DFT-r2SCAN gives Cu substituting for Ru at the Σ3 (112)[11̄0] symmetric tilt grain boundary in CsCl-type RuAl (areal solute density 1.15 atoms/nm²) a shortest Cu-Al distance of 2.57 Å, a shortest Cu-Ru distance of 2.61 Å, a Bader charge of the Cu solute of -0.59 e and an expansion normal to the boundary, relative to the clean one of -0.01 Å.
DFT-r2SCAN gives Cu solute at the Al Σ5(210)[001] STGB (fcc) (interstitial solute, 5.61×10¹⁴ atoms/cm²) a shortest Cu-Al distance of 2.46 Å and an expansion normal to the boundary, relative to the clean one of 0.43 Å.